At the r2SCAN+rVV10 level, the band of the Zr-N stretch of N bonded to two C and Zr (mixed with the rock of CH3 bonded to N; one mode per cell) at the reacting site after the step Hf-O-H* + Zr(NMe2)4 → Hf-O-Zr(NMe2)3* + HNMe2 (earlier: HfCl4 binds at O-H and loses Cl as HCl, then H2O replaces the grafted group's Cl with OH, releasing HCl (three times)) on α-cristobalite SiO2(101) with 4.9 single silanols per nm² (1.6 nm² cell) (remark: not checked against measurements; the product may have lower forms) shows an infrared intensity I⊥ (per cell, field perpendicular to the surface plane) of 11 km/mol.
According to PBEsol, the band of the antisymmetric N-H stretch of hydrogen-bonded NH2 bonded to Si (one mode per cell) at the reacting site after the step N-H* + HfCl4 → N-HfCl3* + HCl on (101̄0) face of beta-Si₃N₄ carrying 4.5 NH₂ sites and 4.5 NH sites per nm² (cell area 1.3 nm²) (remark: not checked against measurements; the product may have lower forms) has an infrared intensity I⊥ (per cell, field perpendicular to the surface plane) of 6.1 km/mol.